RPBE on rescaled r2SCAN geometries predicts that (111) cleavage with Sn replacing Rh atoms at the fracture plane in Rh (Fm-3m, No. 225) (Γ_Sn = 4.0 nm⁻² (1 per 4 primitive 2D cells), cell charge q = 0, cleaved between atomic planes spaced by 2.19 Å) (remark: not checked against measurements) has a relaxed work of separation W$_{sep}$ (both surfaces combined) of 2.95 J/m2.

r2SCAN+rVV10 on r2SCAN geometries gives cleavage fracture on (101) planes in Bi$_2$O$_2$Se (I4/mmm, No. 139) (anti-ThCr2Si2-type structure, cut between atomic planes 1.10 Å apart, with Bi outermost on both sides) (remark: not checked against measurements) a work of cleavage into two relaxed (1×1) surfaces of 1.337 J/m2, an unrelaxed work of separation (both surfaces combined) of 2.10 J/m2 and a critical stress σ$_c$ for rigid cleavage, estimated at the r²SCAN peak-stress opening of 11.5 GPa.

r²SCAN gives cleavage fracture along a (110) sheet of H_i defects in Nb (Im-3m, No. 229) (Γ_H = 3.24 nm⁻² (1 per 4 primitive 2D cells), cell charge q = 0, cleaved between atomic planes spaced by 2.34 Å) (remark: not checked against measurements) a relaxed work of separation W$_{sep}$ (both surfaces combined) of 4.17 J/m2.

PBEsol on rescaled r2SCAN geometries predicts that cleavage fracture on (110) planes in VC (Fm-3m, No. 225) (vanadium and carbon in the top layer of each fracture surface, split between planes spaced 1.47 Å apart) (remark: not checked against measurements; may be of another magnetic state; the slab has begun to turn into another phase) has a work of cleavage into two relaxed (1×1) surfaces of 6.85 J/m2 and an unrelaxed work of separation (both surfaces combined) of 7.96 J/m2.